| crystal | system | method | remark | lowest segregation energy relative to the same kind of site in bulk CoSi$_{2}$ (negative if bound) [eV] |
|---|---|---|---|---|
| S substituting for Co at the Σ5 (310)[001] symmetric tilt grain boundary in fluorite CoSi2 | 1.12 solute atoms per nm² | GGA-PBEsol | not checked against measurements; a lower structure may exist; a lower, rearranged form isn't counted | -0.31 |